Calculated properties

Within PBE0-D3(BJ)//ωB97X-D3(BJ), the gas-phase dissociative ionization e⁻ + CrO2(NMe2)2 → CrO(NMe2)2 + O⁺ + 2 e⁻ (remark: not checked against measurements; the double hybrid and the other functionals disagree) is found to have a thermochemical threshold energy at 0 K of 18.52 eV.
Within PBE0-D3(BJ)//ωB97X-D3(BJ), the gas-phase dissociative ionization e⁻ + MgCp(OSiMe3) → MgCp⁺ + OSiMe3 + 2 e⁻ (remark: not checked against measurements) is found to have a thermochemical threshold energy at 0 K of 11.37 eV.
the gas-phase dissociative ionization e⁻ + Hf(CF3)(NMe2)3 → Hf(NMe2)3 + CF3⁺ + 2 e⁻ was studied in PBE0-D3(BJ)//ωB97X-D3(BJ) (remark: not checked against measurements), where its thermochemical threshold energy at 0 K equals 12.65 eV.
the gas-phase dissociative ionization e⁻ + Hf(OMe)4(PMe3) → Hf(OMe)3(PMe3)⁺ + OCH3 + 2 e⁻ was studied in ωB97M-V//ωB97X-D3(BJ) (remark: not checked against measurements), where its thermochemical threshold energy at 0 K equals 8.91 eV.
Within ωB97M-V//ωB97X-D3(BJ), the gas-phase dissociative electron attachment e⁻ + SeMe(OSiMe3) → SeMe⁻ + OSiMe3 (remark: not checked against measurements) is found to have a thermochemical threshold energy at 0 K of 1.10 eV.
Within ωB97M-V//ωB97X-D3(BJ), the gas-phase ion-pair formation e⁻ + AlCl2(iPr-amd) → AlCl2⁻ + iPr-amd⁺ (rearranged) + e⁻ (iPr-amd: N,N'-diisopropylacetamidinato) (remark: not checked against measurements) is found to have a thermochemical threshold energy at 0 K of 8.60 eV.
Within r2SCAN-D4//ωB97X-D3(BJ), the gas-phase dissociative electron attachment e⁻ + SeMe(NEt2) → SeMe + NEt2⁻ (remark: not checked against measurements) is found to have a thermochemical threshold energy at 0 K of 1.18 eV.
Within PBE0-D3(BJ)//ωB97X-D3(BJ), the gas-phase dissociative electron attachment e⁻ + CoCp(CO)(OH2) → Co(CO)(OH2) + Cp⁻ (remark: not checked against measurements; a ground state's spin is unsure) is found to have a thermochemical threshold energy at 0 K of 1.31 eV.